Simulation summary

MgCoF5 in Immm, orthorhombic by r2SCAN+U => Neel temperature 58 K, mean field temperature 336 K, Curie Weiss temperature -351 K, magnon bandwidth 43 meV, fastest magnon speed 24 km/s
C14H13NO2 in P-1, triclinic by r2SCAN+rVV10 shifted to the HSE06 gap => refractive index at long wavelengths 1.83, electronic permittivity 3.34, refractive index at 589 nm 1.91, birefringence at long wavelengths 0.454, birefringence at 589 nm 0.567, Abbe number 10